At the r²SCAN+rVV10 with HSE06 band edges level, the W(110)–HfO<sub>2</sub>(111) (baddeleyite structure) interface shows a Schottky barrier to the conduction band of 1.82 eV.
According to r²SCAN+rVV10 with HSE06 band edges, the Ti<sub>2</sub>CCl<sub>2</sub>/ML HfS<sub>2</sub> junction (remark: this method failed a lab check: a barrier's change between two contacts, against spectra) has a Schottky barrier to the conduction band of 0.253 eV and a Schottky barrier to the valence band of 1.80 eV.